Calculated properties

crystal  space group  case  theory  remark  result
amorphous InGaZnO4 of low density (4.75 g/cm³)  -  O atom (neighbours Ga at 1.85 Å (which has 4 O), In at 2.13 Å (6 O), In at 2.21 Å (4 O); 4.09 Å from the defect) at interstitial H (charge 0; as a hydroxyl; nearest metals Ga at 2.4 Å, Zn at 2.6 Å, In at 2.7 Å, Ga at 3.2 Å and Zn at 3.2 Å)  LAK on r2SCAN geometries  a learned potential made the glass; it may ionize in a larger cell  spin-up minus spin-down s-electron count in the atomic PAW sphere 0.006 electrons; n_p↑ − n_p↓ within the atomic PAW sphere 0.034 electrons
V_O+NH defect near the interface of a-Al2O3 on β-Ga2O3(-201)  -  1.1 Å into the β-Ga2O3 from interface 1  HSE06  one site in one model; not checked against measurements  BE relative to a free NH radical (positive = bound), charge state 0 initial and final 5.12 eV; binding energy (positive if bound) relative to a free NH radical (Fermi level at mid-gap of β-Ga2O3) 4.55 eV; binding energy (positive if bound) relative to a free NH radical (Fermi level at the CBM of β-Ga2O3) 5.12 eV
gaseous B(iPr)3  -  name: triisopropylborane  binary-encounter-Bethe (BEB) theory on G0W0 levels//ωB97X-D3(BJ)  not checked against measurements  total electron-impact ionization cross section Q_ion(70 eV) 29.4 Å²; total electron-impact ionization cross section Q_ion(100 eV) 28.3 Å²; total electron-impact ionization cross section Q_ion(200 eV) 22.1 Å²; total electron-impact ionization cross section Q_ion(500 eV) 12.8 Å²; total electron-impact ionization cross section Q_ion(1000 eV) 7.71 Å²
the reaction CHOH* → CH* + OH* on Mo/Si-terminated tetragonal MoSi2(110)  -  -  rev-vdW-DF2  -  r(C···O) of the scissile bond in the transition structure 1.74 Å; imaginary frequency of the transition state (magnitude, rigid slab) 382 cm-1; q_Bader(ads) at the TS -1.52 e; change in forward activation energy on including zero-point energy -0.05 eV
4-atom tin cluster supported on the bare (10-10) surface of wurtzite ZnO  -  lowest form found, unreacted with the surface  HSE06+D3(BJ)//r2SCAN+rVV10  the same calculation in r2SCAN+rVV10 missed its lab check  energy released per atom on forming the adsorbed cluster from free gas-phase atoms (positive if exothermic) 3.24 eV; fragmentation energy, N → 2 + 2 atoms, both fragments adsorbed 1.39 eV
monoclinic zirconia  P2_1/c  Cl_O–Ta_Zr complex, charge +1, spin 1/2, on the O site with 3 Zr at a mean 2.09 Å, about C1 symmetry, nucleus: Zr with 7 O at 2.05 to 2.26 Å, 3.49 Å from the atom with the most spin  HSE06  hardly checked against measurements for such a metal; the isotropic part lacks core polarization  ⁹¹Zr anisotropic hyperfine coupling constant b (A∥ = a + 2b) 0.60 MHz
In-Ga-Zn oxide (amorphous, 1:3:6 metal atomic ratio)  -  O atom (bonded to 1 Ga and 2 Zn; to 1 Ga and 3 Zn without the defect; 2.81 Å from the defect) at an O vacancy holding one H (charge -1; as H on metal; the missing O was bonded to 1 Ga and 3 Zn; nearest metals Zn at 1.7 Å, Ga at 1.8 Å, Zn at 2.1 Å, Zn at 2.1 Å and Ga at 3.4 Å)  LAK on r2SCAN geometries  such values missed their lab check; a learned potential made the glass; it may ionize in a larger cell; metals trap two of the electrons, and in HSE06 such forms are almost never as stable as charge +1  oxygen-17 quadrupolar coupling C_Q 3.94 MHz
amorphous Ga2O3  -  O vacancy holding one H (charge 0; as H on metal; the missing O was bonded to 4 Ga; nearest metals Ga at 1.6 Å, Ga at 2.0 Å, Ga at 2.2 Å, Ga at 2.2 Å and Ga at 3.3 Å)  HSE06  not checked against measurements; a learned potential made the glass; it may ionize in a larger cell  energy relative to the average of the two neighboring charge states (positive if this form is never stable) 0.75 eV
InAlP2 (P-4m2) containing 1.4×10²¹ Mg atoms/cm³ in place of 12.5% of the Al atoms  -  ordered alloy, periodic array of neutral dopants, at the undoped r2SCAN lattice, no spin-orbit coupling  LAK on r2SCAN geometries  not checked against measurements  number of mobile holes per impurity atom 1
Cl2 adsorbed at the bare (001) face of monoclinic HfO2  -  coverage 0.95 per nm², intact  r2SCAN+rVV10  not checked against measurements; partly dissociated, with a bond stretched by over 18%; the surface is metastable, as it has a lower form; at best metastable, as a reacted form is lower in r2SCAN+rVV10; a bond of the surface opens  E_ad (negative values indicate attraction to the surface) -1.01 eV
bixbyite yttrium oxide  -  F_O–F_O complex, charge +1, spin 1/2, about C1 symmetry, nucleus: Y with 6 O at 2.28 to 2.33 Å, 3.89 Å from the atom with the most spin  PBEsol on HSE06 geometries  hardly checked against measurements for such a metal; this charge is never the stable one; the orbital term is left out, and may be large; the isotropic part lacks core polarization  isotropic part of the ⁸⁹Y hyperfine tensor -25.7 MHz; ⁸⁹Y dipolar hyperfine coupling constant T (A∥ = A_iso + 2T) -1.05 MHz
transition state of the gas-phase oxidative addition Rh(acac)(CO) + HF → RhH(acac)F(CO)  -  singlet path; acac: acetylacetonate  ωB97X-D3(BJ)  -  imaginary frequency magnitude 1091 cm-1; q_Hirshfeld (first reactant fragment) 0.21 e